Computed values

According to ωB97M(2) with measured sublimation enthalpies, the reaction Ru(PF3)5(g) + 5 N2O(g) → Ru(s) + 5 POF3(g) + 5 N2(g) (remark: the same calculation in ωB97M-V missed its lab check) has an enthalpy of reaction at 298 K of -16.38 eV.

At the ωB97M-V with measured sublimation enthalpies and rev-vdW-DF2's formation energy of the solid level, the reaction NbH3Cp2(g) + 2 Si2H6(g) → NbSi2(s) + 2 cyclo[CH(SiH3)CHCHCHCH](g) + 9/2 H2(g) (remark: this method missed its lab check) shows an enthalpy of reaction at 298 K of -1.61 eV.

According to ωB97M(2) with measured sublimation enthalpies and rev-vdW-DF2's formation energy of the solid, the reaction Ni(dmap)2(g) + 3 SiH2Cl2(g) → NiSi2(s) + CH3N(CH3)CH2C(CH3)O(g) + CH3NCH2(g) + SiCl2(g) + 3/2 C2H2(g) + 5/2 H2(g) + 4 HCl(g) + H2O(g) (dmap: 1-dimethylamino-2-propoxide) (remark: the same calculation in ωB97M-V missed its lab check) has an enthalpy of reaction at 298 K of 8.83 eV.

At the CCSD(T) with measured sublimation enthalpies level, the reaction MoH2Cp2(g) + 4 CH3CH2OH(g) → Mo(s) + 4 CH3CHO(g) + 5 C2H4(g) shows an enthalpy of reaction at 298 K of 2.76 eV.

According to ωB97M(2) with measured sublimation enthalpies and rev-vdW-DF2's formation energy of the solid, the reaction TiI4(g) + 10/3 SiH3CH3(g) → TiSi2(s) + 4/3 SiI3CH3(g) + 4 H2(g) + 2 CH4(g) (remark: the same calculation in ωB97M-V missed its lab check) has an enthalpy of reaction at 298 K of -1.19 eV.

At the ωB97M(2) with measured sublimation enthalpies and rev-vdW-DF2's formation energy of the solid level, the reaction Ti(CH3CH(CH3)O)4(g) + 5 AlH3(N(CH3)3)(g) → TiAl(s) + 4 AlH2(CH3CH(CH3)O)(g) + 5 N(CH3)3(g) + 7/2 H2(g) (remark: the same calculation in ωB97M-V missed its lab check) shows an enthalpy of reaction at 298 K of 3.74 eV.

At the ωB97M-V with measured sublimation enthalpies and rev-vdW-DF2's formation energy of the solid level, the reaction 3 RhF6(g) + 17 SiH3Cl(g) → Rh3Si4(s) + 9/2 SiF4(g) + 17/2 SiCl2(g) + 51/2 H2(g) (remark: this method missed its lab check) shows an enthalpy of reaction at 298 K of -49.54 eV.

At the ωB97M-V with measured sublimation enthalpies level, the reaction Ni(Me-amd)2(g) + H2(g) → Ni(s) + 2 HMe-amd(g) (HMe-amd: N,N'-dimethylacetamidine, Me-amd: N,N'-dimethylacetamidinate) (remark: this method missed its lab check) shows an enthalpy of reaction at 298 K of -1.57 eV.

At the ωB97M-V with measured sublimation enthalpies and rev-vdW-DF2's formation energy of the solid level, the reaction 2 Co(tmeda)Cl2(g) + SiHCl3(g) + 3 H2(g) → Co2Si(s) + 2 tmeda(g) + 7 HCl(g) (tmeda: tetramethylethylenediamine) (remark: this method missed its lab check) shows an enthalpy of reaction at 298 K of 3.57 eV.

According to ωB97M-V with measured sublimation enthalpies and rev-vdW-DF2's formation energy of the solid, the reaction MoO2Cl2(g) + 5 SiH3N(CH3)2(g) → MoSi2(s) + 5 CH3NCH2(g) + SiCl2(g) + 2 SiO(g) + 10 H2(g) (remark: this method missed its lab check) has an enthalpy of reaction at 298 K of 6.60 eV.

According to CCSD(T) with measured sublimation enthalpies and rev-vdW-DF2's formation energy of the solid, the reaction 3 Mo(CO)6(g) + 2 SiH2Cl2(g) → Mo3Si(s) + SiCl4(g) + 18 CO(g) + 2 H2(g) has an enthalpy of reaction at 298 K of 6.20 eV.

According to ωB97M-V with measured sublimation enthalpies and rev-vdW-DF2's formation energy of the solid, the reaction Pt(CH2CHCH2)2(g) + SiH3CH3(g) → PtSi(s) + CH3CHCH2(g) + C2H4(g) + C2H2(g) + 2 H2(g) (remark: this method missed its lab check) has an enthalpy of reaction at 298 K of -0.30 eV.

According to ωB97M-V with measured sublimation enthalpies and rev-vdW-DF2's formation energy of the solid, the reaction [NiCl2]2(g) + 8 SiHCl3(g) → Ni2Si(s) + 7 SiCl4(g) + 4 H2(g) (remark: this method missed its lab check) has an enthalpy of reaction at 298 K of -5.84 eV.

According to ωB97M(2) with measured sublimation enthalpies and rev-vdW-DF2's formation energy of the solid, the reaction 3 Ir(CH2CHCH2)(CO)3(g) + 5/2 Si2H6(g) → Ir3Si5(s) + 3 CH3CHCH2(g) + 9 CO(g) + 6 H2(g) (remark: the same calculation in ωB97M-V missed its lab check) has an enthalpy of reaction at 298 K of -2.07 eV.

At the ωB97M(2) with measured sublimation enthalpies and rev-vdW-DF2's formation energy of the solid level, the reaction IrH(PF3)4(g) + 10 Al(CH3)2Cl(g) + 13 H2(g) → IrAl(s) + 5 Al(CH3)Cl2(g) + 4 AlF3(g) + 15 CH4(g) + 4 PH3(g) (remark: the same calculation in ωB97M-V missed its lab check) shows an enthalpy of reaction at 298 K of -16.16 eV.

According to ωB97M-V with measured sublimation enthalpies and rev-vdW-DF2's formation energy of the solid, the reaction Ta(N(CH3)2)5(g) + 4 SiH2I2(g) → TaSi2(s) + 2 SiI4(g) + 5 HCN(g) + 13/2 H2(g) + 5 CH4(g) (remark: this method missed its lab check) has an enthalpy of reaction at 298 K of 3.72 eV.